non-crystalline InGaZnO4, H atom (of a hydroxyl; nearest O at 0.969 and 2.18 Å; its O has Ga at 1.95 Å (which has 4 O), In at 2.24 Å (6 O), In at 2.57 Å (5 O)) at interstitial H (charge +1; as a hydroxyl; nearest metals Ga at 2.5 Å, In at 2.6 Å, In at 2.8 Å, Zn at 2.8 Å and Ga at 2.8 Å) by HSE06 on r2SCAN geometries (remark: such values missed their lab check, which had only other elements; a learned potential made the glass) -> ²H quadrupole coupling constant C_Q 0.291 MHz, quadrupolar asymmetry parameter ηQ 0.03
non-crystalline In–Ga–Zn oxide with [In]:[Ga]:[Zn] = 4:1:1, H atom (neighbours Ga at 1.72 Å (which has 4 O), In at 2.13 Å (5 O); nearest O at 2.44 and 2.61 Å) at an O vacancy holding two H (charge 0; as two H on metals; the missing O was bonded to 2 In, 1 Ga and 1 Zn; nearest metals Ga at 2.0 Å, In at 2.4 Å, Zn at 2.4 Å, In at 2.5 Å and In at 3.2 Å) by HSE06 on r2SCAN geometries (remark: such values missed their lab check, which had only other elements; a learned potential made the glass) -> ²H quadrupole coupling constant C_Q 0.036 MHz, quadrupolar asymmetry parameter ηQ 0.75
amorphous In-Ga-Zn oxide (In:Ga:Zn = 1:3:2), H atom (neighbours Ga at 1.69 Å (which has 4 O), Zn at 1.85 Å (4 O), Zn at 1.87 Å (5 O); nearest O at 2.23 and 2.33 Å) at an O vacancy holding one H (charge -1; as H on metal; the missing O was bonded to 1 Ga and 3 Zn; nearest metals Ga at 1.6 Å, Zn at 1.6 Å, Ga at 2.0 Å, Ga at 3.2 Å and Ga at 3.3 Å) by LAK on r2SCAN geometries (remark: such values missed their lab check, which had only other elements; a learned potential made the glass; it may ionize in a larger cell; metals trap two of the electrons, and in HSE06 such forms are almost never as stable as charge +1) -> ²H quadrupole coupling constant C_Q -0.041 MHz, quadrupolar asymmetry parameter ηQ 0.59
non-crystalline In–Ga–Zn oxide with [In]:[Ga]:[Zn] = 5:1:3, H atom (of a hydroxyl; nearest O at 0.996 and 1.71 Å; its O has Zn at 2.03 Å (which has 4 O), Zn at 2.08 Å (4 O), In at 2.28 Å (6 O)) at interstitial H (charge +1; as a hydroxyl; nearest metals Zn at 2.3 Å, Zn at 2.6 Å, In at 2.6 Å, In at 2.6 Å and Ga at 2.8 Å) by LAK on r2SCAN geometries (remark: such values missed their lab check, which had only other elements; a learned potential made the glass) -> ²H quadrupole coupling constant C_Q 0.200 MHz, quadrupolar asymmetry parameter ηQ 0.06
non-crystalline In–Ga–Zn oxide with [In]:[Ga]:[Zn] = 10:1:1, H atom (neighbours In at 1.86 Å (which has 5 O), In at 2.24 Å (5 O); nearest O at 2.53 and 2.82 Å) at interstitial H (charge -1; as H on metal; nearest metals In at 1.9 Å, In at 2.2 Å, In at 2.5 Å, In at 3.4 Å and In at 3.6 Å) by HSE06 on r2SCAN geometries (remark: such values missed their lab check, which had only other elements; a learned potential made the glass; usually not the lowest form at this charge; includes a lasting rearrangement of the glass) -> ²H quadrupole coupling constant C_Q 0.047 MHz, quadrupolar asymmetry parameter ηQ 0.20
non-crystalline Ga2O3, H atom (neighbours Ga at 1.66 Å (which has 2 O), Ga at 1.86 Å (4 O); nearest O at 2.31 and 2.52 Å) at an O vacancy holding one H (charge -1; as H on metal; the missing O was bonded to 4 Ga; nearest metals Ga at 1.9 Å, Ga at 2.1 Å, Ga at 2.2 Å, Ga at 2.3 Å and Ga at 3.2 Å) by LAK on r2SCAN geometries (remark: such values missed their lab check, which had only other elements; a learned potential made the glass; metals trap two of the electrons, and in HSE06 such forms are almost never as stable as charge +1) -> ²H quadrupole coupling constant C_Q 0.059 MHz, quadrupolar asymmetry parameter ηQ 0.56
amorphous oxide of In and Zn in the atomic ratio 1:2, H atom (neighbours Zn at 1.55 Å (which has 3 O), In at 2.20 Å (5 O); nearest O at 2.35 and 2.44 Å) at interstitial H (charge -1; as H on metal; nearest metals Zn at 1.5 Å, In at 2.2 Å, Zn at 2.5 Å, In at 2.6 Å and Zn at 2.8 Å) by r2SCAN meta-GGA (remark: such values missed their lab check, which had only other elements; a learned potential made the glass; usually not the lowest form at this charge; includes a lasting rearrangement of the glass) -> ²H quadrupole coupling constant C_Q 0.079 MHz, quadrupolar asymmetry parameter ηQ 0.12
non-crystalline In–Ga–Zn oxide with [In]:[Ga]:[Zn] = 3:1:2, H atom (neighbours In at 1.82 Å (which has 5 O), In at 1.97 Å (4 O); nearest O at 2.63 and 2.90 Å) at an O vacancy holding two H (charge 0; as two H on metals; the missing O was bonded to 4 In; nearest metals In at 1.9 Å, In at 2.2 Å, In at 2.4 Å, In at 2.4 Å and Ga at 3.4 Å) by HSE06 on r2SCAN geometries (remark: such values missed their lab check, which had only other elements; a learned potential made the glass) -> ²H quadrupole coupling constant C_Q 0.068 MHz, quadrupolar asymmetry parameter ηQ 0.11
non-crystalline In–Ga–Zn oxide with [In]:[Ga]:[Zn] = 1:1:2, H atom (of a hydroxyl; nearest O at 0.975 and 2.00 Å; its O has Zn at 2.09 Å (which has 4 O), In at 2.32 Å (5 O)) at an O vacancy holding two H (charge +2; as one H on metal and a hydroxyl; the missing O was bonded to 3 In and 1 Zn; nearest metals Zn at 1.9 Å, In at 2.0 Å, In at 2.3 Å, In at 2.9 Å and Zn at 3.7 Å) by LAK on r2SCAN geometries (remark: such values missed their lab check, which had only other elements; a learned potential made the glass) -> ²H quadrupole coupling constant C_Q 0.273 MHz, quadrupolar asymmetry parameter ηQ 0.03
non-crystalline In–Ga–Zn oxide with [In]:[Ga]:[Zn] = 2:1:1, H atom (neighbours Zn at 1.65 Å (which has 3 O), In at 1.82 Å (5 O); nearest O at 2.60 and 2.73 Å) at an O vacancy holding one H (charge -1; as H on metal; the missing O was bonded to 1 In, 1 Ga and 2 Zn; nearest metals In at 1.8 Å, Zn at 2.0 Å, Zn at 2.3 Å, Ga at 2.7 Å and Ga at 3.5 Å) by HSE06 on r2SCAN geometries (remark: such values missed their lab check, which had only other elements; a learned potential made the glass; it may ionize in a larger cell; metals trap two of the electrons, and in HSE06 such forms are almost never as stable as charge +1) -> ²H quadrupole coupling constant C_Q 0.096 MHz, quadrupolar asymmetry parameter ηQ 0.01
non-crystalline In–Ga–Zn oxide with [In]:[Ga]:[Zn] = 4:2:3, H atom (neighbours Ga at 1.60 Å (which has 3 O), Zn at 1.96 Å (4 O); nearest O at 2.34 and 2.46 Å) at interstitial H (charge -1; as H on metal; nearest metals Ga at 1.6 Å, Zn at 2.0 Å, In at 2.7 Å, Zn at 3.0 Å and Zn at 3.3 Å) by r2SCAN meta-GGA (remark: such values missed their lab check, which had only other elements; a learned potential made the glass; usually not the lowest form at this charge) -> ²H quadrupole coupling constant C_Q 0.059 MHz, quadrupolar asymmetry parameter ηQ 0.43
amorphous oxide of Ga and Zn in the atomic ratio 5:1, H atom (of a hydroxyl; nearest O at 0.974 and 2.06 Å; its O has Ga at 1.88 Å (which has 4 O), Ga at 1.99 Å (5 O)) at an O vacancy holding two H (charge +2; as one H on metal and a hydroxyl; the missing O was bonded to 3 Ga; nearest metals Ga at 1.8 Å, Ga at 1.9 Å, Ga at 2.2 Å, Ga at 3.4 Å and Ga at 3.7 Å) by r2SCAN meta-GGA (remark: such values missed their lab check, which had only other elements; a learned potential made the glass) -> ²H quadrupole coupling constant C_Q 0.268 MHz, quadrupolar asymmetry parameter ηQ 0.06
amorphous oxide of In and Zn in the atomic ratio 1:3, H atom (of a hydroxyl; nearest O at 1.026 and 1.51 Å; its O has Zn at 1.98 Å (which has 4 O), Zn at 2.09 Å (4 O), Zn at 2.13 Å (5 O)) at interstitial H (charge +1; as a hydroxyl; nearest metals Zn at 2.3 Å, Zn at 2.3 Å, Zn at 2.5 Å, Zn at 2.5 Å and In at 2.6 Å) by HSE06 on r2SCAN geometries (remark: such values missed their lab check, which had only other elements; a learned potential made the glass) -> ²H quadrupole coupling constant C_Q 0.136 MHz, quadrupolar asymmetry parameter ηQ 0.07
amorphous In-Ga-Zn oxide (In:Ga:Zn = 2:2:1), H atom (neighbours In at 1.82 Å (which has 5 O), In at 2.06 Å (5 O); nearest O at 2.54 and 2.63 Å) at interstitial H (charge -1; as H on metal; nearest metals In at 1.8 Å, In at 2.1 Å, Ga at 3.3 Å, Zn at 3.4 Å and In at 3.6 Å) by HSE06 on r2SCAN geometries (remark: such values missed their lab check, which had only other elements; a learned potential made the glass; usually not the lowest form at this charge) -> ²H quadrupole coupling constant C_Q 0.049 MHz, quadrupolar asymmetry parameter ηQ 0.49
non-crystalline In–Ga–Zn oxide with [In]:[Ga]:[Zn] = 3:2:1, H atom (neighbours Zn at 1.81 Å (which has 4 O), In at 1.89 Å (4 O); nearest O at 2.38 and 2.52 Å) at interstitial H (charge -1; as H on metal; nearest metals Zn at 1.8 Å, In at 1.9 Å, Ga at 2.9 Å, Zn at 3.1 Å and In at 3.1 Å) by r2SCAN meta-GGA (remark: such values missed their lab check, which had only other elements; a learned potential made the glass; usually not the lowest form at this charge) -> ²H quadrupole coupling constant C_Q 0.062 MHz, quadrupolar asymmetry parameter ηQ 0.02
non-crystalline In–Ga–Zn oxide with [In]:[Ga]:[Zn] = 2:1:2, H atom (of a hydroxyl; nearest O at 0.979 and 1.97 Å; its O has Zn at 1.93 Å (which has 4 O), Zn at 2.07 Å (4 O), In at 2.43 Å (5 O)) at interstitial H (charge +1; as a hydroxyl; nearest metals Zn at 2.4 Å, Zn at 2.5 Å, In at 2.8 Å, Ga at 3.0 Å and In at 3.1 Å) by r2SCAN meta-GGA (remark: such values missed their lab check, which had only other elements; a learned potential made the glass) -> ²H quadrupole coupling constant C_Q 0.256 MHz, quadrupolar asymmetry parameter ηQ 0.07
amorphous oxide of Ga and Zn in the atomic ratio 1:5, H atom (of a hydroxyl; nearest O at 0.968 and 2.65 Å; its O has Zn at 1.99 Å (which has 4 O), Zn at 2.09 Å (4 O), Zn at 2.10 Å (4 O)) at interstitial H (charge +1; as a hydroxyl; nearest metals Zn at 2.4 Å, Zn at 2.6 Å, Zn at 2.6 Å, Zn at 3.0 Å and Ga at 3.0 Å) by r2SCAN meta-GGA (remark: such values missed their lab check, which had only other elements; a learned potential made the glass) -> ²H quadrupole coupling constant C_Q 0.298 MHz, quadrupolar asymmetry parameter ηQ 0.01
amorphous oxide of In and Ga in the atomic ratio 2:1, H atom (neighbours In at 1.87 Å (which has 5 O), In at 1.99 Å (5 O), In at 2.43 Å (5 O); nearest O at 2.40 and 2.42 Å) at interstitial H (charge -1; as H on metal; nearest metals In at 1.9 Å, In at 2.0 Å, In at 2.4 Å, Ga at 2.7 Å and Ga at 3.2 Å) by LAK on r2SCAN geometries (remark: such values missed their lab check, which had only other elements; a learned potential made the glass; usually not the lowest form at this charge) -> ²H quadrupole coupling constant C_Q 0.045 MHz, quadrupolar asymmetry parameter ηQ 0.43
amorphous oxide of Ga and Zn in the atomic ratio 1:1, H atom (neighbours Zn at 1.68 Å (which has 3 O), Zn at 1.71 Å (3 O); nearest O at 2.60 and 2.87 Å) at an O vacancy holding one H (charge +1; as H on metal; the missing O was bonded to 2 Ga and 2 Zn; nearest metals Zn at 1.8 Å, Zn at 2.0 Å, Ga at 2.5 Å, Zn at 3.0 Å and Ga at 3.0 Å) by LAK on r2SCAN geometries (remark: such values missed their lab check, which had only other elements; a learned potential made the glass) -> ²H quadrupole coupling constant C_Q 0.062 MHz, quadrupolar asymmetry parameter ηQ 0.38
amorphous oxide of In and Ga in the atomic ratio 3:1, H atom (neighbours In at 2.00 Å (which has 6 O), In at 2.04 Å (5 O), In at 2.17 Å (5 O); nearest O at 2.66 and 2.72 Å) at an O vacancy holding one H (charge +1; as H on metal; the missing O was bonded to 3 In; nearest metals In at 2.0 Å, In at 2.1 Å, In at 2.2 Å, In at 3.7 Å and In at 3.7 Å) by r2SCAN meta-GGA (remark: such values missed their lab check, which had only other elements; a learned potential made the glass) -> ²H quadrupole coupling constant C_Q -0.033 MHz, quadrupolar asymmetry parameter ηQ 0.43
non-crystalline In–Ga–Zn oxide with [In]:[Ga]:[Zn] = 5:1:6, H atom (of a hydroxyl; nearest O at 0.971 and 2.18 Å; its O has Zn at 2.05 Å (which has 4 O), In at 2.10 Å (6 O), In at 2.54 Å (6 O)) at interstitial H (charge +1; as a hydroxyl; nearest metals Zn at 2.2 Å, Zn at 2.5 Å, In at 2.6 Å, In at 2.7 Å and Ga at 2.9 Å) by r2SCAN meta-GGA (remark: such values missed their lab check, which had only other elements; a learned potential made the glass) -> ²H quadrupole coupling constant C_Q 0.283 MHz, quadrupolar asymmetry parameter ηQ 0.01
amorphous oxide of Ga and Zn in the atomic ratio 2:1, H atom (of a hydroxyl; nearest O at 1.048 and 1.45 Å; its O has Ga at 1.89 Å (which has 4 O), Ga at 1.89 Å (4 O)) at interstitial H (charge +1; as a hydroxyl; nearest metals Ga at 2.2 Å, Ga at 2.3 Å, Ga at 2.6 Å, Ga at 2.8 Å and Ga at 3.4 Å) by LAK on r2SCAN geometries (remark: such values missed their lab check, which had only other elements; a learned potential made the glass) -> ²H quadrupole coupling constant C_Q 0.102 MHz, quadrupolar asymmetry parameter ηQ 0.29
amorphous In2O3, H atom (of a hydroxyl; nearest O at 0.967 and 2.22 Å; its O has In at 2.15 Å (which has 5 O), In at 2.22 Å (5 O), In at 2.44 Å (6 O)) at interstitial H (charge -1; as a hydroxyl; nearest metals In at 2.5 Å, In at 2.5 Å, In at 2.6 Å, In at 2.8 Å and In at 2.8 Å) by LAK on r2SCAN geometries (remark: such values missed their lab check, which had only other elements; a learned potential made the glass; it may ionize in a larger cell; metals trap two of the electrons, and in HSE06 such forms are almost never as stable as charge +1; includes a lasting rearrangement of the glass) -> ²H quadrupole coupling constant C_Q 0.291 MHz, quadrupolar asymmetry parameter ηQ 0.02